DFT results

DFT-r2SCAN gives CaTmIn6 (P4/mmm) a density of 7.55 g/cm³, an energy above competing phases of 19 meV/atom and a states at Fermi level of 0.48 per eV per atom.